ordered Sn$_{0.25}$Ge$_{0.1875}$Si$_{0.5625}$ (Pm), neutral Ge self-interstitial (Ge$_\text{i}$), 32-atom cell, from the pure elements; LDA (remark: doubtful: it includes the strain energy of another functional's geometry); formation energy E$_f$ 2.55 eV
Hf$_2$ZrSSe$_3$Te$_2$ (Cm); PET-OMat-S (machine-learned potential) (remark: doubtful: it includes the strain energy of another functional's geometry); formation energy from the elements -1.21 eV per atom
ordered Sc$_{0.875}$Ga$_{0.125}$N (C2/m), neutral Ga-on-Sc antisite defect (Ga$_\text{Sc}$) (site 3 of 4), 32-atom cell, from the pure elements; HSE06 (remark: doubtful: it includes the strain energy of another functional's geometry); formation energy E$_f$ 4.52 eV
Ga$_3$Al$_3$P$_5$As (P2), neutral Ga-on-P antisite defect (Ga$_\text{P}$) (site 1 of 3), 24-atom cell, from the pure elements; PET-OMat-S (machine-learned potential); formation energy E$_f$ 2.72 eV
Hf3Zr3CN3 (Cm), neutral Zr-on-Hf antisite (next to 3 C and 3 N), 30-atom cell; PBEsol; average DOS within approximately ±0.4 eV of the Fermi level 0.537 states/eV per atom
ScRh$_2$NiB (P4/mmm), neutral Ni-site vacancy (V$_\text{Ni}$), 30-atom cell, from the pure elements; PBEsol; formation energy E$_f$ 1.11 eV
CoPd$_2$Ni$_5$ (Immm), (001) face, 22.5 Å film; PBEsol; average DOS within approximately ±0.2 eV of the Fermi level 1.325 states/eV per atom; spin polarization ratio near the Fermi energy -70.04 %; maximum local spin moment 1.786 Bohr magnetons
Ca$_2$Al$_2$O$_5$ (Ima2), substitutional Sc on the Ca site (Sc$_\text{Ca}$), 1 in 8; HSE06; theoretical maximum gap around the Fermi energy 3.941 eV; theoretical HOMO-LUMO energy gap ΔE$_{HL}$ 1.234 eV; total spin magnetic moment of the cell 1 Bohr magnetons; maximum local spin moment 0.434 Bohr magnetons